Mn3AlB4 [Pmmm]
functional: DFT (PBEsol)
density of states within about 0.4 eV of the Fermi energy: 0.515 states/eV per atom
degree of spin polarisation around EF: 13.06 %
largest atomic spin magnetic moment: 1.578 μB

AgSrTeF [P4/nmm]
functional: hybrid DFT (HSE06)
calculated lowest direct bandgap: 2.195 eV